Compound & Case & Functional & Shortest O-Ir distance (adsorbate O, surface Ir) [Å] & Longest C-H bond length in the adsorbate [Å] & C-O bond length of the adsorbed species [Å] \\
\hline
CH3O adsorbed on F-precovered Ir(111) with 13.6 F atoms per nm² & 1.03 nm² surface supercell & rev-vdW-DF2 & 1.89 & 1.11 & 1.41 \\